Formula & Symmetry & Theory & Remark & Highest optical phonon frequency at Γ [1/cm] \\
\hline
AuGe$_{2}$S$_{2}$ & C2/m & r2SCAN+rVV10 & without LO-TO splitting & 411 \\
manganese germanide Mn$_{3}$Ge & Pmmn & r²SCAN & without LO-TO splitting & 259 \\
Ni2TaAl & Fm-3m & r²SCAN & without LO-TO splitting & 307 \\
thallium terbium telluride TlTbTe$_{2}$ & R$\bar{3}$m & r2SCAN+rVV10 & without LO-TO splitting & 143 \\
Ag2CrV2S6 & C2/m & r²SCAN & has imaginary modes; without LO-TO splitting & 426 \\
LuCuS2 & P3m1 & r²SCAN & without LO-TO splitting & 347 \\
CaZnFeAs$_{2}$O$_{10}$ & P$\bar{1}$ & r2SCAN+U & without LO-TO splitting & 1186 \\
yttrium copper zirconium sulfide YCuZrS$_{4}$ & Imma & r²SCAN & without LO-TO splitting & 350 \\
HgGeSe & C2/m & r2SCAN+rVV10 & has imaginary modes; without LO-TO splitting & 231 \\
Na3Sr(CO3)(PO4) & P21 & r²SCAN & without LO-TO splitting & 1479 \\
CuIrS2 & P21/m & r²SCAN & has imaginary modes; without LO-TO splitting & 443 \\
Na3AgO2 & Ibam & r²SCAN & without LO-TO splitting & 484 \\
copper magnesium oxide Cu$_{2}$MgO$_{4}$ & I4$_{1}$/a & r²SCAN & without LO-TO splitting & 707 \\
Ba$_{4}$OSe$_{2}$S & Imma & r2SCAN+rVV10 & has imaginary modes; without LO-TO splitting & 239 \\
AlSiTe & R$\bar{3}$m & r2SCAN+rVV10 & without LO-TO splitting & 487 \\
ordered MoTe$_{0.5}$S$_{1.5}$ & P3m1 & r2SCAN+rVV10 & without LO-TO splitting & 456 \\
LaCN$_{2}$F & P2$_{1}$/m & r²SCAN & without LO-TO splitting & 2038 \\
Na2TiSi4O11·2H2O & P4212 & r²SCAN & without LO-TO splitting & 3589 \\
CrYTeO$_{6}$ & P$\bar{3}$1c & r2SCAN+U & without LO-TO splitting & 743 \\
CdHg$_{2}$SeS$_{2}$ & Cmc2$_{1}$ & r2SCAN+rVV10 & without LO-TO splitting & 285 \\
Ag$_{5}$CaSbO$_{6}$ & P$\bar{3}$1c & r²SCAN & without LO-TO splitting & 648 \\
calcium aluminum oxide Ca$_{12}$Al$_{14}$O$_{33}$ & I$\bar{4}$ & r²SCAN & without LO-TO splitting & 933 \\
LiCaNiF6 & P-31c & r2SCAN+U & without LO-TO splitting & 581 \\
cesium telluride Cs$_{2}$Te$_{5}$ & Cmcm & r2SCAN+rVV10 & without LO-TO splitting & 172 \\